First-principles data

Calculations on a neutral Al-on-Pd antisite (next to 4 Pd and 8 Pt) in Pt4Pd3Al (I4/mmm) (32-atom cell) with r2SCAN+D3(BJ)+SOC yield a N(E) within ~0.4 eV of E_F of 0.804 states/eV per atom.
With rVV10, we obtain for Si8C7Ge (Pmm2) a N(E) within ~0.4 eV of E_F of 0.067 states/eV per atom.
Calculations on SrMg2PtGe (I4mm) with DFT-r2SCAN yield a N(E) within ~0.4 eV of E_F of 0.411 states/eV per atom.
With DFT-r2SCAN, we obtain for Ca replacing Sr (Ca_Sr) (9-fold site) in Sr3Cu2O7 (I4/mmm) (1 of 12 replaced) a N(E) within ~0.4 eV of E_F of 0.484 states/eV per atom.
Calculations on a neutral In-on-Te antisite (site 1 of 3) in In8Te3Se2S3 (Cm) (48-atom cell) with HSE12s yield a N(E) within ~0.4 eV of E_F of 0.276 states/eV per atom.
Calculations on NaRuO3 (C2/m) with DFT-PBEsol yield a N(E) within ~0.4 eV of E_F of 0.489 states/eV per atom.
Calculations on Co4Ni2Cu (P3m1) with DFT-HSE06 yield a N(E) within ~0.4 eV of E_F of 0.351 states/eV per atom, a spin polarization near E_F of -35.85 % and a maximum local spin moment of 2.159 μB.
With WC, we obtain for ScTiVIr2 (I-4m2) a N(E) within ~0.4 eV of E_F of 0.831 states/eV per atom.
Calculations on CoSn (Pm-3m) with WC yield a N(E) within ~0.4 eV of E_F of 0.766 states/eV per atom, a spin polarization near E_F of -42.60 %, a maximum local spin moment of 0.613 μB, a magnetocrystalline anisotropy energy E_MCA (positive favors an easy axis) of 0.000 meV/atom, an E_MCA/V (easy axis positive) of 0.000 MJ/m³ and a μ_orb of the most magnetic element of 0.048 μB.
Calculations on TlPdF3 (Pm-3m) with DFT-HSE06 yield a N(E) within ~0.4 eV of E_F of 0.225 states/eV per atom.
With vdW-DF3-opt2, we obtain for a neutral vacant Ti site (Va_Ti) (14-fold site) in Ti3Pt4Si4 (C2/m) (cell size N_atoms = 33) a N(E) within ~0.4 eV of E_F of 0.488 states/eV per atom.
With HISS, we obtain for Al replacing Sn (Al_Sn) in LaPt3Sn (P2) (1 of 6 replaced) a N(E) within ~0.4 eV of E_F of 0.337 states/eV per atom.
Calculations on the neutral Y self-interstitial (Y_i) in Y2Ni4CuAs3 (P-4m2) (cell size N_atoms = 30) with DFT-HSE06 yield a N(E) within ~0.4 eV of E_F of 0.327 states/eV per atom.
Calculations on a neutral Ge vacancy in Mo5Ge3C (P63/mcm) (36-atom cell) with DFT-r2SCAN yield a N(E) within ~0.4 eV of E_F of 0.749 states/eV per atom.
Calculations on Au5In (R32) with TPSS (remark: doubtful) yield a N(E) within ~0.4 eV of E_F of 0.323 states/eV per atom.
Calculations on Sn4AsTe7 (P-3m1) with optB88-vdW yield a N(E) within ~0.4 eV of E_F of 0.440 states/eV per atom.
Calculations on Pd replacing Rh (Pd_Rh) in Ca4RhAg3 (R-3m) (1 of 4 replaced) with DFT-r2SCAN yield a N(E) within ~0.4 eV of E_F of 0.501 states/eV per atom.
With DFT-HSE06, we obtain for CuInO3 (R3m) a N(E) within ~0.4 eV of E_F of 0.076 states/eV per atom.
With TASK, we obtain for Sn replacing Bi (Sn_Bi) in Nb5Bi (C2/m) (1 of 4 replaced) a N(E) within ~0.4 eV of E_F of 0.705 states/eV per atom.
Calculations on a neutral Mg-on-Al antisite (4-fold site) in BaMgAl2Si (Imm2) (25-atom cell) with DFT-HSE06 yield a N(E) within ~0.4 eV of E_F of 0.229 states/eV per atom.
Calculations on SrAgSi (I-4m2) with HSEsol yield a N(E) within ~0.4 eV of E_F of 0.481 states/eV per atom.
With DFT-PBEsol, we obtain for Sn substituting for Sb (4-fold site) in BaPdAgSb2 (Cmme) (1 in 12) a N(E) within ~0.4 eV of E_F of 0.364 states/eV per atom.
Calculations on LaPt2Ge (Pnma) with optPBE-vdW yield a N(E) within ~0.4 eV of E_F of 0.367 states/eV per atom.
Calculations on Na8Cu5O10 (Cm) with DFT-HSE06 yield a N(E) within ~0.4 eV of E_F of 0.002 states/eV per atom and a maximum local spin moment of 0.693 μB.
With DFT-PBEsol, we obtain for V2PtNi8 (C2/m) a N(E) within ~0.4 eV of E_F of 1.169 states/eV per atom.
With DFT-r2SCAN, we obtain for Cu2HgPbSe4 (Amm2) a N(E) within ~0.4 eV of E_F of 0.485 states/eV per atom.
With DFT-PBEsol, we obtain for Y3Cu7Zn2 (C2/m) a N(E) within ~0.4 eV of E_F of 0.569 states/eV per atom.
Calculations on Hf2Rh (Fd-3m) with DFT-HSE06 yield a N(E) within ~0.4 eV of E_F of 0.647 states/eV per atom.
Calculations on TiNb4 (I4/m) with r2SCAN-L yield a N(E) within ~0.4 eV of E_F of 1.491 states/eV per atom.
With r2SCAN+SOC, we obtain for a neutral vacant Al site (Va_Al) in V6MoAl (Pm-3) (cell size N_atoms = 32) a N(E) within ~0.4 eV of E_F of 1.180 states/eV per atom.
With DFT-PBEsol, we obtain for Br substituting for Se in Ti5Se4 (I4/m) (1 in 12) a N(E) within ~0.4 eV of E_F of 0.709 states/eV per atom.
With DFT-PBEsol, we obtain for a neutral Fe vacancy (site 4 of 4) in Fe13Si3 (Pm-3m) (32-atom cell) (remark: doubtful) a N(E) within ~0.4 eV of E_F of 1.001 states/eV per atom, a spin polarization near E_F of 13.63 % and a net spin magnetization integrated over the cell of 43.04 μB.